cubic magnesium germanide | r²SCAN | calculated direct gap Eg,dir 1.667 eV; vs lab value: smallest direct gap = 1.64 eV (antifluorite, E0 transition at k = 0, tentative assignment, electroreflectance)
Al4P3As in Amm2, orthorhombic | HSE06 | calculated direct gap Eg,dir 2.169 eV